First-principles data

Crystal; Space group; Case; Method; Remark; Result
rhombohedral PbPdF6; R-3; -2% (0001) biaxial strain; HSE; doubtful: it relaxed to a cell whose proportions differ from the given one's by over 8%; "computed direct gap E_g,dir 3.729 eV; strain energy E_s 0.295 meV atom⁻¹; half-trace of the in-plane stress tensor (compression negative) -0.123 GPa"
hexagonal ordered W0.25Mo0.75S2; P-6m2; -; HISS; -; computed direct gap E_g,dir 1.948 eV
HfZrTiS6; P3m1; -1.5% uniaxial strain along [11-20]; HLE17; -; computed direct gap E_g,dir 0.557 eV
orthorhombic ordered In0.8Al0.2N; Imm2; -; r²SCAN; -; computed direct gap E_g,dir 0.400 eV